First-principles data

- NaCoRhF$_6$ in P312, #149: r2SCAN+U hole mass (in the ab plane) 14 m_e, hole mass (along c) 23 m_e
- Tl$_5$AuCl$_4$ in I4/m, #87: r2SCAN+rVV10 hole mass (in the ab plane) 0.93 m_e, hole mass (along c) 0.069 m_e
- C$_5$H$_5$N$_6$NaO in P2$_1$/c, #14: r2SCAN+rVV10 hole mass (along b) 2.3 m_e, hole mass (at 2° from c) 5.6 m_e
- CH$_6$N$_2$OS in P2$_1$/c, #14: r2SCAN+rVV10 hole mass (at 14° from [101]) 22 m_e, hole mass (along b) 22 m_e, hole mass (at 2° from [10−1]) 24 m_e
- Sr$_3$Cu$_2$O$_4$Br$_2$ in I4/mmm, #139: r2SCAN+rVV10 hole mass (in the ab plane) 0.35 m_e
- tetragonal AgMnF4 in I41md: r2SCAN+U hole mass (in the ab plane) 2.9 m_e, hole mass (along c) 4.4 m_e
- chloryl fluoride (ClO$_2$F) in Cc, #9: r2SCAN+rVV10 hole mass (at 22° from the normal to the ab plane) 2.3 m_e, hole mass (at 4° from [10−1]) 6.8 m_e, hole mass (along b) 9.4 m_e
- C14H12Ag2N2O4 in C2/c: r2SCAN+rVV10 hole mass (at 14° from the normal to the ab plane) 1.5 m_e, hole mass (along b) 37 m_e, hole mass (at 14° from a) 40 m_e
- Ti$_2$ON$_2$ in P1, #1: r2SCAN meta-GGA hole mass (at 5° from [101]) 0.75 m_e, hole mass (at 15° from [110]) 2.6 m_e, hole mass (at 15° from [011]) 8.3 m_e
- Na3GdI2Br4 in C2: r2SCAN+rVV10 hole mass (along [101]) 0.45 m_e, hole mass (along [10−1]) 19 m_e, hole mass (along b) 32 m_e
- Rb$_2$AgSc$_3$F$_{12}$ in R$\bar{3}$m, #166: r2SCAN meta-GGA hole mass (in the ab plane) 40 m_e, hole mass (along c) 16 m_e
- C$_{20}$H$_{25}$NO$_5$ in P1, #1: r2SCAN+rVV10 hole mass (at 5° from c) 5.9 m_e, hole mass (at 15° from a) 24 m_e
- RbK2Mg2Cl7 in I4/mmm: r2SCAN+rVV10 hole mass (in the ab plane) 3.9 m_e, hole mass (along c) 3.5 m_e
- Fe$_4$(PO$_4$)$_3$ in Cc, #9: r2SCAN+U hole mass (along c) 32 m_e
- C$_{15}$H$_{12}$CdN$_4$O$_4$ in P$\bar{1}$, #2: r2SCAN+rVV10 hole mass (at 3° from [1−10]) 12 m_e, hole mass (at 11° from [110]) 23 m_e
- La2TiP2N6 in R-3m: r2SCAN meta-GGA hole mass (in the ab plane) 0.78 m_e, hole mass (along c) 0.44 m_e
- Co$_3$(C$_4$O$_4$)$_2$(OH)$_2$ in C2/m, #12: r2SCAN meta-GGA hole mass (along [10−1]) 1.6 m_e, hole mass (at 28° from the normal to the ab plane) 2.8 m_e
- Tl$_2$PuI$_2$Br$_4$ in Immm, #71: r2SCAN+rVV10 hole mass (along c) 2.5 m_e, hole mass (along b) 4.9 m_e, hole mass (along a) 6.0 m_e
- Li$_3$PdSc$_3$O$_8$ in R$\bar{3}$m, #166: r2SCAN meta-GGA hole mass (in the ab plane) 2.2 m_e, hole mass (along c) 46 m_e
- Mg$_2$PaOsO$_8$ in Cmmm, #65: r2SCAN meta-GGA hole mass (along c) 0.81 m_e, hole mass (along a) 6.2 m_e, hole mass (along b) 6.4 m_e
- CsK(NO$_3$)$_2$ in C2/c, #15: r2SCAN meta-GGA hole mass (along b) 8.0 m_e, hole mass (at 7° from [101]) 8.9 m_e, hole mass (at 6° from [10−1]) 36 m_e
- C$_{17}$H$_{13}$NO$_4$Ti in P2$_1$, #4: r2SCAN+rVV10 hole mass (along b) 5.9 m_e, hole mass (along a) 7.9 m_e
- Li$_4$MnCr$_3$O$_8$ in C2/m, #12: r2SCAN+U hole mass (along b) 6.2 m_e, hole mass (along a) 8.0 m_e
- CeSeF in P4/nmm, #129: r2SCAN meta-GGA hole mass (in the ab plane) 4.0 m_e
- Cs2TeO2F4 in C2/m: r2SCAN meta-GGA hole mass (along b) 2.9 m_e, hole mass (at 18° from [101]) 9.8 m_e
- Cs$_6$CdF$_8$ in R$\bar{3}$, #148: r2SCAN meta-GGA hole mass (in the ab plane) 23 m_e, hole mass (along c) 34 m_e
- FeSe$_4$O$_{10}$ in Pnc2, #30: r2SCAN+U hole mass (along a) 4.6 m_e, hole mass (along b) 6.3 m_e, hole mass (along c) 6.6 m_e
- orthorhombic Tl2UF6 in Immm: r2SCAN+U hole mass (along a) 4.7 m_e, hole mass (along c) 8.5 m_e, hole mass (along b) 9.1 m_e
- alpha-ferrous sulfate in Cmcm, #63: r2SCAN+U hole mass (along c) 3.5 m_e
- ZnRhF7 in Imma: r2SCAN meta-GGA hole mass (along b) 5.4 m_e
- Rb$_5$GeP$_3$ in Pnma, #62: r2SCAN+rVV10 hole mass (along b) 2.2 m_e, hole mass (along c) 2.8 m_e, hole mass (along a) 9.0 m_e
- Ag$_2$V$_2$O$_7$ in C2/m, #12: r2SCAN meta-GGA hole mass (along b) 1.8 m_e, hole mass (at 21° from [101]) 5.0 m_e, hole mass (at 5° from [10−1]) 12 m_e